Simulation summary

[GGA-PBEsol] V2Ni2Si3Ge (P4mm): average DOS within approximately ±0.2 eV of the Fermi level = 0.678 states/eV per atom
[r²SCAN] TlIH6 (R-3m): computed band gap = 0.00 eV
[r2SCAN+SOC] Ta2TiSiC4 (P3m1), +2% biaxial strain in the (10-10) plane: computed band gap = 0.00 eV
[PET-OMAD-S (machine-learned potential)] gallium vanadium selenide (GaVSe4) (Pnc2): lowest q = 0 optical phonon frequency ν_opt (minus sign if imaginary) = 39.30 cm⁻¹